Relaxed structures from a DFT study of interstitial O near the interface of Al2O3 on 4H-SiC(0001)

They can include metastable forms and reference structures, such as a clean host or a free molecule. Learned potentials proposed many of the starting structures, and made any amorphous part.

A periodic cell (Al100C150H8O163Si150, charge +1, net moment 1 μB), relaxed in HSE06:
571
Lattice="10.6706 11.0892 0 -11.5242 11.0892 0 0.2194 0.2714 24.2736" pbc="T T T"
C -3.366 11.885 0.127
C 7.792 11.885 0.113
C -3.787 3.752 0.214
C 4.306 4.475 0.178
C -4.628 6.659 0.228
C 0.426 8.23 0.216
C -5.536 9.628 0.187
C 5.591 9.628 0.194
C -1.206 14.151 0.229
C -4.222 14.823 0.215
C 3.85 15.522 0.182
C -5.038 17.737 0.226
C -0.001 19.194 0.219
C -2.884 19.9 0.23
C -0.804 3.246 0.272
C -7.691 7.514 0.284
C 3.433 7.536 0.292
C -2.443 8.935 0.261
C -8.554 10.499 0.258
C 2.586 10.483 0.276
C -0.381 11.181 0.295
C -6.369 12.608 0.319
C 4.759 12.607 0.32
C 2.277 2.438 0.394
C 1.297 5.288 0.393
C -1.663 6.048 0.437
C 1.79 13.41 0.373
C 0.859 16.28 0.37
C -2.074 17.022 0.431
Si -2.483 2.554 0.807
Si -6.369 6.189 0.773
Si 4.744 6.21 0.778
Si -4.219 8.405 0.8
Si 6.858 8.373 0.825
Si 8.905 10.572 0.831
Si -5.056 11.355 0.81
Si 6.061 11.354 0.814
Si -2.928 13.601 0.797
Si 0.514 2.154 0.884
Si -3.376 5.465 0.909
Si 1.703 7.056 0.886
Si -7.19 9.205 0.911
Si 3.918 9.223 0.917
Si 0.869 9.912 0.893
Si -2.111 10.692 0.863
Si 0.03 12.921 0.891
Si -5.923 14.363 0.853
Si 5.18 14.363 0.851
Si -3.803 16.518 0.909
Si 1.275 18.041 0.885
Si 0.497 20.826 0.899
Si 2.678 4.138 1.016
Si -1.198 7.747 1.004
Si -8.051 12.183 0.994
Si 3.068 12.157 0.989
Si 2.21 15.122 1.008
Si -1.623 18.724 1
Si -0.407 4.859 1.087
Si -0.823 15.797 1.062
C 0.483 1.811 2.724
C -2.501 2.529 2.724
C -6.368 6.226 2.709
C 4.732 6.233 2.715
C -4.201 8.442 2.717
C 6.896 8.432 2.729
C 9.034 10.649 2.706
C -5.066 11.387 2.727
C 6.048 11.39 2.726
C -2.932 13.609 2.728
C -3.369 5.478 2.792
C 1.748 6.987 2.79
C -7.22 9.207 2.78
C 3.89 9.214 2.788
C -10.198 9.916 2.755
C 0.912 9.934 2.784
C -2.082 10.674 2.76
C 3.048 12.149 2.832
C -8.058 12.15 2.829
C 0.062 12.892 2.784
C -5.93 14.36 2.755
C 5.175 14.361 2.754
C -3.8 16.554 2.793
C 1.32 18.042 2.785
C -1.652 18.776 2.848
C 2.619 4.044 2.857
C -0.382 4.776 2.907
C -1.221 7.724 2.856
C 2.189 15.109 2.853
C -0.81 15.82 2.891
Si -1.235 1.305 3.362
Si -2.104 4.248 3.439
Si -5.082 5 3.392
Si 3.044 5.778 3.432
Si -2.942 7.213 3.414
Si -5.917 7.948 3.362
Si 5.175 7.951 3.375
Si -8.911 8.676 3.416
Si 2.185 8.706 3.425
Si -0.802 9.455 3.429
Si -3.787 10.165 3.381
Si 7.308 10.156 3.374
Si -6.759 10.912 3.417
Si 4.344 10.916 3.421
Si -9.772 11.65 3.393
Si 1.329 11.651 3.425
Si -1.66 12.394 3.399
Si -4.638 13.117 3.369
Si 6.463 13.124 3.369
Si -7.616 13.886 3.44
Si 3.486 13.879 3.441
Si -2.534 15.318 3.438
Si -5.514 16.086 3.395
Si 2.62 16.84 3.425
Si -3.374 18.281 3.417
Si -1.232 20.506 3.411
Si 0.91 3.54 3.461
Si 0.06 6.507 3.484
Si 0.482 14.595 3.469
Si -0.37 17.551 3.47
C -1.226 1.298 5.265
C 0.909 3.511 5.328
C -2.092 4.249 5.319
C -5.077 5.001 5.288
C 3.042 5.751 5.318
C -2.941 7.215 5.303
C -5.924 7.951 5.269
C 5.174 7.953 5.277
C -8.914 8.688 5.301
C 2.189 8.696 5.313
C -0.799 9.447 5.312
C -3.79 10.166 5.279
C 7.315 10.165 5.268
C -6.775 10.909 5.298
C 4.33 10.912 5.303
C -9.773 11.646 5.281
C 1.334 11.649 5.311
C -1.656 12.394 5.297
C -4.646 13.121 5.275
C 6.457 13.123 5.271
C -7.626 13.87 5.317
C 3.477 13.87 5.32
C 0.486 14.599 5.34
C -2.521 15.334 5.32
C -5.509 16.088 5.29
C 2.618 16.831 5.313
C -0.371 17.558 5.339
C -3.37 18.297 5.302
C -1.229 20.526 5.292
C 0.058 6.485 5.351
Si 0.477 1.784 5.925
Si 2.62 4.018 5.94
Si -0.38 4.751 5.947
Si -3.371 5.492 5.927
Si -6.347 6.233 5.927
Si 4.75 6.235 5.932
Si -1.234 7.72 5.937
Si -4.222 8.446 5.92
Si 6.878 8.443 5.918
Si -7.2 9.181 5.922
Si 3.899 9.186 5.93
Si 0.909 9.925 5.94
Si -2.088 10.67 5.923
Si 9.014 10.666 5.91
Si -5.067 11.397 5.914
Si 6.036 11.399 5.912
Si -8.06 12.14 5.919
Si 3.044 12.142 5.93
Si 0.053 12.874 5.942
Si -2.947 13.612 5.929
Si 8.154 13.613 5.919
Si -5.913 14.362 5.922
Si 5.187 14.364 5.921
Si 2.194 15.102 5.943
Si -0.806 15.829 5.949
Si -3.799 16.574 5.928
Si 1.336 18.052 5.948
Si -1.66 18.796 5.927
Si 0.479 21.009 5.923
Si 1.764 6.976 5.958
C 0.482 1.782 7.806
C 2.617 4.011 7.821
C -0.376 4.744 7.824
C -3.359 5.495 7.805
C 4.75 6.233 7.816
C 1.762 6.96 7.836
C -1.232 7.717 7.81
C -4.226 8.446 7.805
C 6.874 8.446 7.801
C -7.207 9.182 7.813
C 3.893 9.185 7.82
C 0.912 9.914 7.82
C -2.09 10.668 7.805
C 9.011 10.668 7.793
C -5.078 11.393 7.796
C 6.025 11.393 7.795
C -8.062 12.14 7.799
C 3.042 12.141 7.81
C 0.057 12.872 7.821
C -2.952 13.614 7.815
C 8.151 13.613 7.806
C -5.912 14.366 7.805
C 5.191 14.366 7.805
C 2.194 15.098 7.825
C -0.804 15.831 7.826
C -3.788 16.583 7.805
C 4.325 17.321 7.813
C 1.335 18.046 7.827
C -1.657 18.804 7.799
C 0.484 21.002 7.804
Si -0.811 3.009 8.43
Si -1.656 5.996 8.446
Si -2.52 8.941 8.44
Si 8.58 8.941 8.432
Si -8.486 10.421 8.446
Si -0.373 11.14 8.438
Si -3.384 11.886 8.439
Si 7.718 11.887 8.435
Si -6.348 12.637 8.419
Si 4.755 12.637 8.423
Si -9.331 13.373 8.441
Si 1.769 13.372 8.449
Si -1.239 14.097 8.436
Si -7.195 15.594 8.44
Si 3.906 15.593 8.44
Si -2.083 17.083 8.442
Si 0.049 19.275 8.446
Si -0.798 22.229 8.427
Si 1.331 5.234 8.463
Si -4.636 6.719 8.454
Si 3.468 7.46 8.46
Si 0.475 8.188 8.457
Si -5.5 9.671 8.457
Si 5.6 9.672 8.458
Si 2.613 10.423 8.456
Si -4.21 14.874 8.456
Si 6.892 14.874 8.454
Si 0.906 16.32 8.461
Si -5.062 17.808 8.453
Si 3.041 18.547 8.454
C -0.824 2.993 10.306
C -1.639 6.01 10.315
C -4.631 6.714 10.335
C 0.484 8.173 10.347
C -2.526 8.946 10.315
C 8.574 8.947 10.307
C -8.489 10.433 10.348
C -0.368 11.124 10.319
C -3.406 11.878 10.331
C 7.694 11.879 10.33
C -6.349 12.649 10.289
C 4.754 12.649 10.293
C -9.326 13.378 10.35
C -1.252 14.081 10.311
C -7.195 15.586 10.332
C 3.907 15.586 10.332
C -2.066 17.099 10.31
C -5.057 17.802 10.333
C 3.03 18.542 10.347
C 0.057 19.262 10.336
C -0.794 22.214 10.308
C 1.328 5.213 10.367
C 3.457 7.453 10.353
C -5.512 9.666 10.361
C 5.588 9.664 10.359
C 2.612 10.434 10.358
C 1.775 13.377 10.356
C -4.2 14.895 10.369
C 6.902 14.896 10.368
C 0.903 16.301 10.364
Si 0.474 1.769 10.893
Si 2.627 4.011 10.944
Si -0.412 4.73 10.94
Si 4.766 6.229 10.941
Si -2.099 10.663 10.903
Si 9.001 10.663 10.899
Si 0.049 12.859 10.899
Si -2.967 13.598 10.892
Si 8.133 13.599 10.895
Si -5.901 14.363 10.915
Si 5.203 14.363 10.915
Si 2.204 15.1 10.943
Si -0.837 15.82 10.936
Si 4.339 17.319 10.94
Si 0.481 20.978 10.947
Si -3.311 5.555 11.032
Si 1.753 6.93 10.967
Si -1.241 7.732 10.959
Si -4.224 8.431 10.994
Si 6.876 8.43 10.989
Si -7.22 9.177 10.951
Si 3.88 9.175 10.955
Si 0.909 9.89 10.955
Si -5.121 11.395 10.974
Si 5.979 11.391 10.975
Si -8.036 12.163 10.951
Si 3.067 12.164 10.958
Si -3.738 16.642 11.027
Si 1.326 18.019 10.961
Si -1.666 18.821 10.951
H 0.495 1.723 12.368
H 4.741 6.199 12.431
H 0.075 12.815 12.373
H 4.309 17.292 12.43
O -0.531 4.649 12.521
O -2.024 10.737 12.536
O 9.08 10.738 12.532
O -0.957 15.744 12.516
O 2.785 4.023 12.625
O 1.834 6.881 12.629
O -1.353 7.907 12.611
O -4.19 8.3 12.591
O 6.913 8.297 12.585
O -7.339 9.274 12.6
O 3.762 9.265 12.604
O 0.892 9.69 12.598
O 5.753 11.442 12.604
O -5.345 11.463 12.606
O -7.894 12.255 12.628
O 3.216 12.257 12.635
O -3.083 13.527 12.553
O 8.024 13.532 12.559
O -5.91 14.283 12.587
O 5.199 14.287 12.587
O 2.366 15.113 12.623
O 1.406 17.973 12.621
O -1.777 18.994 12.602
O 0.462 20.779 12.59
O -3.111 5.731 12.656
O -3.533 16.812 12.652
Al -2.994 7.431 13.548
Al -6.853 10.844 13.473
Al 4.248 10.833 13.469
Al -7.492 14.003 13.545
Al 3.617 14.003 13.546
Al -3.414 18.515 13.54
Al -1.723 4.075 13.671
Al 2.009 8.485 13.673
Al -0.944 9.436 13.685
Al 9.139 12.126 13.748
Al -4.621 13.427 13.73
Al 6.486 13.449 13.747
Al -2.16 15.164 13.653
Al 1.585 19.576 13.662
Al -1.367 20.52 13.68
Al -1.965 12.123 13.752
Al 2.548 5.41 13.938
Al 2.129 16.497 13.93
O -1.195 13.69 14.133
O -0.763 2.599 14.157
O -0.634 11.108 14.417
O 10.463 11.104 14.418
O -3.349 3.769 14.582
O -2.407 8.907 14.613
O -8.381 10.129 14.593
O 2.719 10.123 14.598
O -3.572 12.11 14.601
O 7.532 12.113 14.597
O -6.4 13.028 14.629
O 4.725 13.049 14.634
O -3.789 14.845 14.563
O -2.828 19.983 14.607
O 3.927 4.383 14.731
O 2.867 7.07 14.728
O 3.51 15.476 14.726
O 2.449 18.161 14.714
O 0.475 8.786 14.774
O 0.053 19.87 14.767
Al -10.02 11.013 14.869
Al 1.078 11.013 14.872
O -9.516 12.726 14.911
O 1.589 12.725 14.892
O 1.267 4.53 14.968
O 0.841 15.612 14.95
O -1.756 16.295 15.037
Al 0.708 2.779 15.085
O -1.322 5.204 15.056
O -5.955 10.464 15.132
O 5.137 10.482 15.141
Al 0.28 13.859 15.056
O -3.459 6.817 15.238
O -3.893 17.896 15.223
Al -3.126 5.136 15.716
Al -3.57 16.21 15.685
Al -4.426 11.182 15.779
Al 6.685 11.176 15.771
Al 0.143 5.475 15.985
Al -0.287 16.553 15.963
Al -7.282 9.605 16.053
Al 3.812 9.609 16.064
Al -2.952 8.383 16.216
Al 4.317 12.447 16.234
Al -6.807 12.459 16.241
Al -3.372 19.449 16.209
Al -7.102 15.464 16.421
Al 4.014 15.465 16.412
Al 2.828 7.153 16.486
Al 2.41 18.236 16.47
O 0.961 6.89 16.613
Al 0.367 8.616 16.6
O -10.521 10.651 16.627
O 0.576 10.656 16.628
O -0.573 13.454 16.634
O 0.544 17.959 16.601
Al -0.055 19.688 16.593
O -0.132 2.39 16.679
O -6.574 7.997 16.816
O 4.522 7.999 16.82
O -8.793 8.865 16.84
O -5.32 15.444 16.753
O 5.798 15.455 16.759
O 2.304 8.873 16.854
O -3.744 10.015 16.899
O 7.366 10.001 16.883
O -5.146 12.465 16.89
O 5.974 12.456 16.896
O -7.637 11.105 17.024
O 3.466 11.112 17.031
O -7.511 13.846 17.14
O 3.625 13.845 17.129
O -1.819 19.534 17.135
O -1.399 8.457 17.154
O -2.209 5.073 17.322
O 3.238 5.522 17.276
O -2.669 16.087 17.283
O 2.818 16.608 17.256
Al 0.24 0.917 17.556
O 0.346 4.705 17.647
Al -0.194 12.015 17.567
O -0.098 15.775 17.624
O -3.811 7.454 17.712
Al -4.68 14.027 17.683
Al 6.42 14.028 17.685
Al -1.498 14.624 17.738
O -4.243 18.492 17.696
Al -1.065 3.579 17.78
Al -9.177 10.419 17.846
Al 1.917 10.428 17.86
O -3.004 13.676 18.087
O 8.099 13.71 18.08
Al -5.476 7.771 18.193
Al 5.629 7.774 18.19
Al -2.943 17.463 18.344
Al 1.873 5.15 18.432
Al -2.454 6.492 18.354
O -9.695 12.155 18.412
O 1.413 12.171 18.384
Al 1.44 16.236 18.396
O 0.577 9.063 18.633
O -1.435 11.203 18.554
O 9.693 11.275 18.605
Al -8.27 13.185 18.589
Al 2.848 13.184 18.567
O 0.141 20.091 18.613
Al -3.993 10.3 18.683
Al 7.123 10.309 18.663
O -5.566 9.465 18.898
O 5.542 9.478 18.88
Al -1.206 9.087 18.973
Al -1.638 20.004 18.968
O 2.344 3.526 19.238
O -0.901 13.687 19.234
O 1.941 14.627 19.192
O -0.524 2.697 19.325
O -8.418 9.961 19.342
O -5.392 14.518 19.347
O -1.286 7.256 19.426
O 2.696 9.986 19.356
Al -2.382 12.528 19.401
Al 8.721 12.57 19.41
O 5.745 14.54 19.362
O -1.725 18.204 19.366
O -5.737 6.444 19.504
O 5.362 6.45 19.513
O -6.952 12.25 19.494
O 4.175 12.27 19.486
O 8.164 9.246 19.552
O -2.912 9.315 19.622
O -4.175 11.886 19.558
O 6.963 11.888 19.564
O 1.694 6.425 19.694
Al -6.812 10.442 19.679
Al 4.307 10.46 19.673
O -3.413 16.486 19.744
O 1.265 17.496 19.674
O -2.965 5.524 19.763
Al 1.775 8.419 19.843
Al 1.356 19.456 19.81
Al -4.616 5.11 19.936
Al -5.081 16.166 19.947
Al 0.578 13.913 20.109
Al 0.973 2.843 20.18
Al -5.604 13.105 20.436
Al 5.488 13.137 20.457
O -7.715 8.103 20.6
O 3.369 8.12 20.625
Al -1.682 6.308 20.919
Al -2.102 17.298 20.898
O -1.378 20.615 20.876
Al -6.669 6.864 21.04
Al 4.433 6.89 21.044
O -0.893 9.694 20.985
O -10.067 12.426 21.13
O 1.085 12.453 21.055
O -1.924 12.229 21.206
O 9.231 12.163 21.234
O 0.245 15.251 21.197
O 0.701 4.192 21.259
Al 10.73 11.19 21.302
Al 1.526 5.827 21.441
Al 8.442 9.087 21.351
Al -2.593 9.194 21.418
O 4.511 10.317 21.441
Al 1.057 16.89 21.425
O 1.365 9.078 21.532
O -6.626 10.311 21.453
Al -0.379 11.352 21.508
O 0.924 20.122 21.475
O 3.436 5.479 21.608
O -7.106 13.643 21.605
O 4.002 13.64 21.618
O 2.988 16.553 21.609
O -3.317 18.389 21.584
O -0.089 6.834 21.75
O -2.83 7.409 21.718
O -0.533 17.899 21.724
O -4.654 5.14 21.778
O -4.337 13.407 21.791
O 6.803 13.416 21.787
O -5.116 16.196 21.789
O -5.393 7.859 21.864
O 5.718 7.863 21.871
O -1.864 4.72 22.021
Al -8.1 9.3 22.019
Al 3.022 9.332 22.047
O -3.859 10.348 21.979
O 7.267 10.321 21.96
O -2.289 15.74 22.015
Al 2.555 12.533 22.134
Al -8.532 12.557 22.146
Al -3.283 12.018 22.385
Al 7.833 11.997 22.356
Al -3.44 3.958 22.518
Al -0.023 8.537 22.532
Al -5.376 9.579 22.495
Al 5.738 9.579 22.502
Al -3.88 15.019 22.52
Al -0.482 19.634 22.516
Al -4.221 6.781 22.572
Al -7.538 15.176 22.617
Al 3.515 15.154 22.623
Al -4.654 17.84 22.565
Al -0.688 15.29 22.742
Al -0.269 4.336 22.769
O -0.577 21.6 22.939
O -8.411 10.968 23.048
O -1.755 9.156 23.141
O 2.762 10.967 23.05
O -2.338 19.953 23.125
O 2.659 2.854 23.213
O -7.587 8.076 23.154
O 3.544 8.088 23.16
O -0.042 11.446 23.157
O 2.188 13.904 23.194
O 0.795 16.339 23.232
O 1.25 5.325 23.258
H -6.167 12.874 23.499
H 4.945 12.874 23.5
H -1.38 6.358 23.623
H -1.795 17.357 23.617
O 0.461 1.249 24.02
C -0.592 22.134 24.167
